DFT results

LAK predicts that Mo2STe3 [P3m1] (P3m1 order with 18% unlike pairs) (remark: doubtful: it includes the strain energy of another functional's geometry) has a configurational energy relative to the ordered P3m1 structure containing 22% unlike pairs of -0.660 meV atom⁻¹.